At the r²SCAN molecular dynamics level, one impact of a neutral 25 eV Ar atom on β-Si3N4 (0001) with 6.0 NH2 and 6.0 NH per square nanometre, in which 6.0 NH2 per square nanometre have been exchanged for Cl (normal incidence, aimed 0.1 Å from the highest Si atom, on a line passing 1.00 Å from an Cl 1.7 Å above the top and 0.10 Å from an Si 0.1 Å below the top, slab at 0 K, depths below the host's highest atom, negative above it) (remark: one trajectory, not a mean) shows a kinetic energy of the projectile (at 1.2 fs) of 25.01 eV, a kinetic energy of the projectile (at 7.1 fs) of 24.91 eV, a kinetic energy of the projectile (at 13 fs) of 23.93 eV, a kinetic energy of the projectile (at 19 fs) of 19.13 eV, a kinetic energy of the projectile (at 24.2 fs) of 12.19 eV and a kinetic energy of the projectile (at 27.1 fs) of 9.94 eV.

At the r²SCAN molecular dynamics level, one impact of a neutral 15 eV Ar atom on surface-chlorinated monoclinic HfO2(-111), Cl coverage 2.3 terminal + 6.9 bridging per nm² (normally incident, offset 0.1 Å from the centre of the widest interatomic gap at the top, straight-line path 0.14 Å from the O 0.6 Å below the top and 1.89 Å from the Hf 0.1 Å below the top, T_s = 0 K, depth positive into the host from its highest atom, negative above) (remark: the total energy wasn't well conserved; one trajectory, not a mean) shows a kinetic energy of the projectile (at 53.7 fs) of 2.46 eV, a kinetic energy of the projectile (at 58.9 fs) of 0.81 eV, a kinetic energy of the projectile (at 132.3 fs) of 0.39 eV, a kinetic energy of the projectile (at 195.3 fs) of 1.30 eV, a kinetic energy of the projectile (at 219.3 fs) of 1.46 eV and a kinetic energy of the projectile (at 267.3 fs) of 1.70 eV.